Simulation summary

With VASP (HSE06 single points, Freysoldt), we obtain for three-coordinate oxygen vacancy neighboring magnesium in the polar HfO₂ polymorph at a relative chemical potential Δμ(O) of −3 eV (remark: Fermi level 2 eV below the conduction edge) a defect formation energy of 1.99 eV.